First-principles data

At the DFT (r2SCAN) level, Co$_{3}$Mo$_{4}$Si$_{5}$ [Amm2, no. 38] shows a calculated E$_{g}$ of 0.00 eV.
According to r2SCAN+rVV10, HfRu$_{2}$Se$_{6}$ [Pbca, no. 61] has a calculated E$_{g}$ of 0.00 eV.
According to hybrid DFT (HSE06), MoO$_{7}$Pt$_{2}$ [P2$_{1}$/c, no. 14] has a calculated E$_{g}$ of 1.58 eV.
According to r2SCANh, vanadium dioxyfluoride [P1, no. 1] has a calculated E$_{g}$ of 3.20 eV.
According to hybrid DFT (HSE06), As$_{3}$AuTh$_{4}$ [Pm$\bar{3}$m, no. 221] has a calculated E$_{g}$ of 0.00 eV.
According to DFT-PBEsol, Mo3Os2SiC [Fd-3m] has a calculated E$_{g}$ of 0.00 eV.
According to DD-r2SCANH with spin-orbit coupling, As$_{8}$Cs$_{9}$I$_{6}$Ta [P4, no. 75] has a calculated E$_{g}$ of 3.78 eV.
At the DFT (r2SCAN) level, CaAg2Si [Cmcm] shows a calculated E$_{g}$ of 0.00 eV.
According to hybrid DFT (HSE06), AcLa$_{2}$MnO$_{3}$PSe [P4/nmm, no. 129] has a calculated E$_{g}$ of 1.87 eV.
At the DFT (r2SCAN) level, MoN$_{4}$Ti$_{3}$ [Pm$\bar{3}$m, no. 221] shows a calculated E$_{g}$ of 0.00 eV.
According to DFT (r2SCAN), Ac$_{2}$CoN$_{2}$ [I4/mmm, no. 139] has a calculated E$_{g}$ of 0.00 eV.
At the DFT (r2SCAN) level, Au$_{4}$La$_{2}$O$_{2}$Ti [Cmce, no. 64] shows a calculated E$_{g}$ of 0.00 eV.
According to hybrid DFT (HSE06), Se$_{4}$SnY$_{2}$ [Cmc2$_{1}$, no. 36] has a calculated E$_{g}$ of 1.68 eV.
According to DFT (r2SCAN), Ca2PdZrO6 [P21/m] has a calculated E$_{g}$ of 1.16 eV.
At the DFT (r2SCAN) level, Cu5Si3 [I4/mcm] shows a calculated E$_{g}$ of 0.00 eV.
According to r2SCAN+U, InO$_{3}$Ti [Pbca, no. 61] has a calculated E$_{g}$ of 3.09 eV.
According to DFT (r2SCAN), FeNaSe$_{2}$ [P3m1, no. 156] has a calculated E$_{g}$ of 0.71 eV.
According to r2SCAN+U, CoO$_{6}$PdZr [P2/c, no. 13] has a calculated E$_{g}$ of 1.01 eV.
At the DFT (r2SCAN) level, As$_{3}$Fe$_{4}$GeLi$_{4}$ [P4mm, no. 99] shows a calculated E$_{g}$ of 0.00 eV.
At the hybrid DFT (HSE06) level, Cd3Cr9TeS15 [Pm] shows a calculated E$_{g}$ of 1.26 eV.
At the r2SCAN+rVV10 level, (AsF3)(BF3) [P21/c] shows a calculated E$_{g}$ of 6.65 eV.
At the r2SCAN+U level, Fe$_{3}$Li$_{2}$O$_{5}$ [C2/m, no. 12] shows a calculated E$_{g}$ of 1.27 eV.
At the DFT (r2SCAN) level, Sn$_{2}$V [Fddd, no. 70] shows a calculated E$_{g}$ of 0.00 eV.
According to r2SCAN+rVV10, As$_{2}$CuO$_{2}$Y$_{3}$ [C2/m, no. 12] has a calculated E$_{g}$ of 0.41 eV.
According to hybrid DFT (HSE06), Ag3(HSeO4)(SeO4) [P1] has a calculated E$_{g}$ of 2.65 eV.
At the DFT (r2SCAN) level, Ga$_{2}$S$_{5}$V$_{2}$ [P$\bar{3}$m1, no. 164] shows a calculated E$_{g}$ of 0.48 eV.
At the r2SCAN+rVV10 level, NaO$_{6}$ReSi [P$\bar{1}$, no. 2] shows a calculated E$_{g}$ of 4.03 eV.
At the DFT (r2SCAN) level, CaS$_{4}$Zn$_{3}$ [Pmn2$_{1}$, no. 31] shows a calculated E$_{g}$ of 2.38 eV.
According to DFT (r2SCAN), gallium(I) oxide [Pca2$_{1}$, no. 29] has a calculated E$_{g}$ of 0.00 eV.
According to r2SCANh, BaO$_{3}$V [I4/mmm, no. 139] has a calculated E$_{g}$ of 0.47 eV.
According to GW (G0W0@HSE06), As$_{14}$I$_{2}$MoO$_{2}$Rb$_{10}$S$_{2}$ [P1, no. 1] (start: HSE06) has a calculated E$_{g}$ of 2.22 eV.
According to r2SCAN+rVV10, O$_{7}$RuSi$_{2}$ [P$\bar{1}$, no. 2] has a calculated E$_{g}$ of 0.46 eV.